Calculations on BiSb3S3Te3 [R3m] with rVV10 (remark: doubtful: it includes the strain energy of another functional's geometry) yield a formation energy from the elements of -0.19 eV atom⁻¹.
Calculations on cubic Laves phase ZrV2 (+2.4% biaxial strain in the (001) plane) with r²SCAN yield a density of states within about 0.2 eV of the Fermi energy of 2.081 states/eV per atom, an energy difference ΔE with respect to the unstrained lattice of 2.318 meV atom⁻¹ and an average in-plane stress (tensile positive) of 0.886 GPa.